Simulation summary

Cd2Si2PSb2As (C2)
functional: r2SCAN+SOC
formation energy per atom: -0.1 eV per atom